DFT results

When the transition state of the gas-phase abstraction RhH(CO)4 + F → Rh(CO)4 + HF (doublet path) is calculated with ωB97X-D3(BJ), the imaginary frequency ν‡ (absolute value) is 852 cm⁻¹, the length of the additional Rh-F bond between the two reactants is 2.37 Å, the Mayer bond order of the additional Rh–F bond between the two reactants is 0.42, the sum of Hirshfeld atomic charges Σq over the fragment from reactant 1 is 0.42 e and the summed atomic spin populations Σρ_spin of the reactant 1 fragment is 0.77. We ran ωB97X-D3(BJ) on the WF6 + CH3SH → W(CH3S)F5 + HF protolysis transition state in the gas phase (reaction path with spin multiplicity 1) and found that its imaginary frequency ν‡ (absolute value) is 491 cm⁻¹ and its sum of Hirshfeld atomic charges Σq over the fragment from reactant 1 is -0.16 e. When the activated complex through which MoO2I2 and TiCl4 exchange ligands in the gas phase to form MoO2ClI and TiCl3I (singlet PES, step 1/2) is calculated with ωB97X-D3(BJ), the imaginary frequency ν‡ (absolute value) is 25 cm⁻¹ and the sum of Hirshfeld atomic charges Σq over the fragment from reactant 1 is 0.09 e. When the gas-phase protonolysis TS for Ti(CH3)Cl3 + HN(CH3)2 → Ti(N(CH3)2)Cl3 + CH4 (reaction path with spin multiplicity 1) is calculated with ωB97X-D3(BJ), the imaginary frequency ν‡ (absolute value) is 1605 cm⁻¹, the length of the additional Ti-H bond between the two reactants is 1.92 Å, the Mayer bond order of the additional Ti–H bond between the two reactants is 0.22 and the sum of Hirshfeld atomic charges Σq over the fragment from reactant 1 is -0.16 e. When the SnClI3 + HI → SnI4 + HCl protolysis transition state in the gas phase (reaction path with spin multiplicity 1) is calculated with ωB97X-D3(BJ), the imaginary frequency ν‡ (absolute value) is 644 cm⁻¹ and the sum of Hirshfeld atomic charges Σq over the fragment from reactant 1 is 0.01 e. We ran ωB97X-D3(BJ) on the transition state of the gas-phase protolysis Cu(hfac)(vtms) + HI → Cu(vtms)I + Hhfac (singlet path; Hhfac: hexafluoroacetylacetone (enol), hfac: hexafluoroacetylacetonate, vtms: vinyltrimethylsilane, SiC5H12) and found that its imaginary frequency ν‡ (absolute value) is 433 cm⁻¹ and its sum of Hirshfeld atomic charges Σq over the fragment from reactant 1 is 0.02 e. We ran B3LYP-D4/C-PCM on the first transition state in the aqueous cleavage of the Sn-O bond of Sn(OH)3-OIn(OH)2(H2O) (a cluster model of an oxide of In, Ga, Zn or Sn, such as IGZO or ITO) by H3PO4 (3 further explicit waters, etchant at 1 mol/L, a path on which the metal first binds the new group; at this point: Sn-O forms) and found that its imaginary frequency (absolute value) is 54 cm⁻¹ and its angle between the incoming and leaving groups at the reaction center is 56 °. We ran ωB97X-D3(BJ) on the transition state of the gas-phase abstraction Rh(cod)Cp + F → Rh(cyclo[CH2CH2CHCHCH2CHCHCH])Cp + HF (doublet path; cod: 1,5-cyclooctadiene) and found that its imaginary frequency ν‡ (absolute value) is 1440 cm⁻¹, its length of the additional Rh-F bond between the two reactants is 2.78 Å, its Mayer bond order of the additional Rh–F bond between the two reactants is 0.19, its sum of Hirshfeld atomic charges Σq over the fragment from reactant 1 is 0.40 e and its summed atomic spin populations Σρ_spin of the reactant 1 fragment is 0.94. We ran ωB97X-D3(BJ) on the transition state of the gas-phase protolysis WOCl4 + CH3CH2OH → WO(CH3CH2O)Cl3 + HCl (singlet path) and found that its imaginary frequency ν‡ (absolute value) is 873 cm⁻¹ and its sum of Hirshfeld atomic charges Σq over the fragment from reactant 1 is -0.13 e. When the transition state of the gas-phase ligand exchange TaH3Cp2 + AlH3 → TaH4Cp + AlH2Cp (singlet PES, step 1/2) is calculated with ωB97X-D3(BJ), the imaginary frequency ν‡ (absolute value) is 119 cm⁻¹, the length of the additional Ta-Al bond between the two reactants is 2.81 Å, the Mayer bond order of the additional Ta–Al bond between the two reactants is 0.44, the length of the additional H-Al bond between the two reactants is 1.80 Å, the Mayer bond order of the additional H–Al bond between the two reactants is 0.40 and the sum of Hirshfeld atomic charges Σq over the fragment from reactant 1 is 0.15 e. When the transition state of the gas-phase abstraction Ir(acac)3 + CH3 → Ir(CH3C(O)CHC(CH2)O)(acac)2 + CH4 (doublet path; acac: acetylacetonate) is calculated with ωB97X-D3(BJ), the imaginary frequency ν‡ (absolute value) is 1705 cm⁻¹, the sum of Hirshfeld atomic charges Σq over the fragment from reactant 1 is -0.01 e and the summed atomic spin populations Σρ_spin of the reactant 1 fragment is 0.46. When the BBr(OCH3)2 + CH3OH → B(OCH3)3 + HBr protolysis transition state in the gas phase (reaction path with spin multiplicity 1) is calculated with ωB97X-D3(BJ), the imaginary frequency ν‡ (absolute value) is 188 cm⁻¹ and the sum of Hirshfeld atomic charges Σq over the fragment from reactant 1 is -0.30 e. When the transition state of the gas-phase ligand exchange Mo(CH2CHCH2)Cp(CO)2 + SiCl4 → MoCpCl(CO)2 + SiCl3CH2CHCH2 (reaction path with spin multiplicity 1) is calculated with ωB97X-D3(BJ), the imaginary frequency ν‡ (absolute value) is 117 cm⁻¹, the length of the additional C-Cl bond between the two reactants is 2.54 Å, the Mayer bond order of the additional C–Cl bond between the two reactants is 0.24 and the sum of Hirshfeld atomic charges Σq over the fragment from reactant 1 is 0.43 e. When the transition state of the gas-phase ligand exchange Cu(P(CH3)3)(acac) + BH3 → CuH(P(CH3)3) + BH2OC(CH3)(CHC(CH3)(O)) (singlet path; acac: acetylacetonate) is calculated with ωB97X-D3(BJ), the imaginary frequency ν‡ (absolute value) is 51 cm⁻¹ and the sum of Hirshfeld atomic charges Σq over the fragment from reactant 1 is 0.27 e.